First-principles data

trigonal In₂PAs [P3m1, #156]
functional: PET-OMat-S+D3(BJ) (machine-learned potential)
remark: without LO-TO splitting
highest zone-center phonon frequency: 320 cm-1